Calculated properties

formula	symmetry	case	functional	calculated band gap E_g [eV]
MnNi5Ga4	P4/mmm	at 5 GPa	LAK	0.00